Computed values

When amorphous Ta4N with one Ta atom replaced by W (arithmetic mean over sites) is calculated with r2SCAN meta-GGA (remark: not checked against measurements; a learned potential made the glass; sites were chosen for an easy hop of the host's atom), the vacancy exchange barrier with a neighboring Ta vacancy is 1.28 eV.